DFT results

In₄AlP₄As (No. 160), (112̄0) plane strained biaxially by +2%, remaining dimensions unchanged
functional: r2SCAN meta-GGA
electron effective mass m*: 0.07 m_e

MgHgZnTe3 (Imm2)
functional: r2SCAN meta-GGA
electron effective mass m*: 0.10 m_e

Na₂SiMoN₄ (No. 82)
functional: HSE06 hybrid DFT
electron effective mass m*: 1.66 m_e

InScZnO4 (R3m)
functional: DFT (PBEsol)
electron effective mass m*: 0.26 m_e